an O vacancy holding one H in amorphous InGaZnO4 of low density (5.53 g/cm³) (mean over sites) was studied in DD-PBE0 (remark: a learned potential made the glass; not checked against measurements), where its lowest single-hop barrier (charge +1, H moves among the metals) equals 1.49 eV and its lowest single-hop barrier (charge +1, from H on metal to a hydroxyl) equals 1.22 eV.